LuNiSn₄ (Cmmm) (r²SCAN geometry, a < c < b setting) was studied in r²SCAN + spin-orbit coupling, where its ballistic conductance per area (across the (111) plane) equals 0.407 ×10¹⁵ S/m².
Within RPBE, ScNi₂Si₂ (I4/mmm) (remark: not checked against measurements) is found to have a ballistic conductance per area (across the (001) plane) of 0.955 ×10¹⁵ S/m², a ballistic conductance per area (across the (100) plane) of 0.705 ×10¹⁵ S/m², a ballistic conductance per area (across the (110) plane) of 0.668 ×10¹⁵ S/m², a ballistic conductance per area (across the (101) plane) of 0.754 ×10¹⁵ S/m², a ballistic conductance per area (across the (111) plane) of 0.697 ×10¹⁵ S/m² and a ballistic conductance per area (mean over all planes) of 0.798 ×10¹⁵ S/m².
YCu4Al8 (I4/mmm) (r2SCAN structure) was studied in r2SCAN meta-GGA, where its ballistic conductance per area (across the (001) plane) equals 0.453 ×10¹⁵ S/m², its ballistic conductance per area (across the (100) plane) equals 0.408 ×10¹⁵ S/m², its ballistic conductance per area (across the (110) plane) equals 0.439 ×10¹⁵ S/m², its ballistic conductance per area (across the (101) plane) equals 0.439 ×10¹⁵ S/m² and its ballistic conductance per area (across the (111) plane) equals 0.435 ×10¹⁵ S/m².
LuNiSi₂ (Cmcm) (r²SCAN geometry, a < c < b setting) was studied in r²SCAN + spin-orbit coupling, where its ballistic conductance per area (across the (111) plane) equals 0.555 ×10¹⁵ S/m².
Within DFT (PBEsol), hcp Re (crystal structure from r2SCAN) (remark: the lattice has imaginary phonons at 295 K in one or more functionals) is found to have a ballistic conductance per area (across the (0001) plane) of 1.53 ×10¹⁵ S/m², a ballistic conductance per area (across the (10-10) plane) of 1.14 ×10¹⁵ S/m², a ballistic conductance per area (across the (11-20) plane) of 1.14 ×10¹⁵ S/m² and a ballistic conductance per area (across the (10-11) plane) of 1.24 ×10¹⁵ S/m².
Pd5TlAs (P4/mmm) (r2SCAN structure) was studied in DFT (PBEsol), where its ballistic conductance per area (across the (001) plane) equals 0.259 ×10¹⁵ S/m², its ballistic conductance per area (across the (100) plane) equals 0.186 ×10¹⁵ S/m², its ballistic conductance per area (across the (110) plane) equals 0.201 ×10¹⁵ S/m², its ballistic conductance per area (across the (101) plane) equals 0.209 ×10¹⁵ S/m² and its ballistic conductance per area (across the (111) plane) equals 0.208 ×10¹⁵ S/m².
Within r²SCAN + spin-orbit coupling, Au2InGa2 (P63/mmc) (remark: not checked against measurements) is found to have a ballistic conductance per area (across the (0001) plane) of 0.429 ×10¹⁵ S/m², a ballistic conductance per area (across the (10-10) plane) of 0.655 ×10¹⁵ S/m², a ballistic conductance per area (across the (11-20) plane) of 0.668 ×10¹⁵ S/m², a ballistic conductance per area (across the (10-11) plane) of 0.642 ×10¹⁵ S/m² and a ballistic conductance per area (mean over all planes) of 0.583 ×10¹⁵ S/m².
Within HSE06 hybrid DFT, Au₂Be (I4/mmm) (remark: not checked against measurements) is found to have a ballistic conductance per area (across the (001) plane) of 0.842 ×10¹⁵ S/m², a ballistic conductance per area (across the (100) plane) of 0.876 ×10¹⁵ S/m², a ballistic conductance per area (across the (110) plane) of 0.850 ×10¹⁵ S/m², a ballistic conductance per area (across the (101) plane) of 0.866 ×10¹⁵ S/m², a ballistic conductance per area (across the (111) plane) of 0.866 ×10¹⁵ S/m² and a ballistic conductance per area (mean over all planes) of 0.871 ×10¹⁵ S/m².
Sr₂Au₆Zn₃ (R3̄c) (crystal structure from r2SCAN) was studied in LAK, where its ballistic conductance per area (across the (0001) plane) equals 0.427 ×10¹⁵ S/m², its ballistic conductance per area (across the (10-10) plane) equals 0.400 ×10¹⁵ S/m², its ballistic conductance per area (across the (11-20) plane) equals 0.397 ×10¹⁵ S/m² and its ballistic conductance per area (across the (10-11) plane) equals 0.405 ×10¹⁵ S/m².
Within r²SCAN + spin-orbit coupling, ScRhGe (Pnma) (r²SCAN meta-GGA geometry, axes labelled c, a, b from longest to shortest) is found to have a ballistic conductance per area (across the (111) plane) of 0.297 ×10¹⁵ S/m².
V3GeN (Cmcm) (r2SCAN structure, axes a < c < b) was studied in HSE06 hybrid DFT (remark: a lower, magnetic state may exist), where its ballistic conductance per area (across the (001) plane) equals 0.526 ×10¹⁵ S/m², its ballistic conductance per area (across the (100) plane) equals 0.529 ×10¹⁵ S/m², its ballistic conductance per area (across the (010) plane) equals 0.528 ×10¹⁵ S/m², its ballistic conductance per area (across the (110) plane) equals 0.532 ×10¹⁵ S/m², its ballistic conductance per area (across the (101) plane) equals 0.561 ×10¹⁵ S/m² and its ballistic conductance per area (across the (011) plane) equals 0.572 ×10¹⁵ S/m².
B2 OsAl was studied in RPBE (remark: not checked against measurements), where its ballistic conductance per area (across the (001) plane) equals 1.23 ×10¹⁵ S/m², its ballistic conductance per area (across the (110) plane) equals 1.33 ×10¹⁵ S/m², its ballistic conductance per area (across the (111) plane) equals 1.36 ×10¹⁵ S/m² and its ballistic conductance per area (mean over all planes) equals 1.32 ×10¹⁵ S/m².
NbVP (Pnma) (r²SCAN meta-GGA geometry, axes labelled c, a, b from longest to shortest) was studied in r2SCAN meta-GGA, where its ballistic conductance per area (across the (111) plane) equals 0.636 ×10¹⁵ S/m².
Within r2SCAN meta-GGA, hcp Ca (remark: not checked against measurements) is found to have a ballistic conductance per area (across the (0001) plane) of 0.488 ×10¹⁵ S/m², a ballistic conductance per area (across the (10-10) plane) of 0.424 ×10¹⁵ S/m², a ballistic conductance per area (across the (11-20) plane) of 0.428 ×10¹⁵ S/m², a ballistic conductance per area (across the (10-11) plane) of 0.455 ×10¹⁵ S/m² and a ballistic conductance per area (mean over all planes) of 0.457 ×10¹⁵ S/m².
Ca₂Pd₂Ge (Fdd2) (r2SCAN-relaxed structure, c < a < b) was studied in HSE06 hybrid DFT, where its ballistic conductance per area (across the (111) plane) equals 0.0627 ×10¹⁵ S/m².
NiPd2Te2 (Ibam) (r2SCAN structure, axes c < a < b) was studied in r2SCAN meta-GGA, where its ballistic conductance per area (across the (111) plane) equals 0.426 ×10¹⁵ S/m².
Within DFT (PBEsol), rock-salt ScS (Fm3̄m) (crystal structure from r2SCAN) is found to have a ballistic conductance per area (across the (001) plane) of 0.795 ×10¹⁵ S/m², a ballistic conductance per area (across the (110) plane) of 0.880 ×10¹⁵ S/m² and a ballistic conductance per area (across the (111) plane) of 0.918 ×10¹⁵ S/m².
thiospinel NiCo₂S₄ (crystal structure from r2SCAN) was studied in LAK, where its ballistic conductance per area (across the (001) plane) equals 0.332 ×10¹⁵ S/m², its ballistic conductance per area (across the (110) plane) equals 0.370 ×10¹⁵ S/m² and its ballistic conductance per area (across the (111) plane) equals 0.392 ×10¹⁵ S/m².
Within HSE06 hybrid DFT, Pd₁₅P₂ (R3̄) (crystal structure from r2SCAN) is found to have a ballistic conductance per area (across the (0001) plane) of 0.317 ×10¹⁵ S/m², a ballistic conductance per area (across the (10-10) plane) of 0.333 ×10¹⁵ S/m², a ballistic conductance per area (across the (11-20) plane) of 0.332 ×10¹⁵ S/m² and a ballistic conductance per area (across the (10-11) plane) of 0.330 ×10¹⁵ S/m².
Heusler ScPd2Sn (Fm-3m) (r2SCAN structure) was studied in DFT (PBEsol), where its ballistic conductance per area (across the (001) plane) equals 0.499 ×10¹⁵ S/m², its ballistic conductance per area (across the (110) plane) equals 0.539 ×10¹⁵ S/m² and its ballistic conductance per area (across the (111) plane) equals 0.555 ×10¹⁵ S/m².
Bi₂PdO₄ (I4cm) (crystal structure from r2SCAN) was studied in r²SCAN + spin-orbit coupling (remark: it has a gap, or nearly one, in some functional, so may be no metal), where its ballistic conductance per area (across the (001) plane) equals 0.107 ×10¹⁵ S/m², its ballistic conductance per area (across the (100) plane) equals 0.0958 ×10¹⁵ S/m², its ballistic conductance per area (across the (110) plane) equals 0.0958 ×10¹⁵ S/m², its ballistic conductance per area (across the (101) plane) equals 0.109 ×10¹⁵ S/m² and its ballistic conductance per area (across the (111) plane) equals 0.110 ×10¹⁵ S/m².
KRh₂P₂ (I4/mmm) (crystal structure from r2SCAN) was studied in HSE06 hybrid DFT, where its ballistic conductance per area (across the (001) plane) equals 0.0730 ×10¹⁵ S/m², its ballistic conductance per area (across the (100) plane) equals 0.379 ×10¹⁵ S/m², its ballistic conductance per area (across the (110) plane) equals 0.363 ×10¹⁵ S/m², its ballistic conductance per area (across the (101) plane) equals 0.363 ×10¹⁵ S/m² and its ballistic conductance per area (across the (111) plane) equals 0.356 ×10¹⁵ S/m².
Within r2SCAN meta-GGA, orthorhombic ZrRuP (r²SCAN meta-GGA geometry, axes labelled c, a, b from longest to shortest) is found to have a ballistic conductance per area (across the (111) plane) of 0.424 ×10¹⁵ S/m².
Within LAK, YPdAl (Pnma) (r2SCAN structure, axes b < a < c) is found to have a ballistic conductance per area (across the (111) plane) of 0.406 ×10¹⁵ S/m².